Calculated properties

Within DFT (PBEsol), the Ti-Pt-Al compound Ti3PtAl4 (space group Pm, #6) is found to have a mean distance between the aluminum site and the 9 closest atoms of 2.750 Å.